First-principles data

DFT-r2SCAN predicts that Cu4MoW3O14 [#1] has an energy of mixing from Cu2Mo2O7 and Cu2W2O7 in the P-1 structure of -2.661 meV/atom.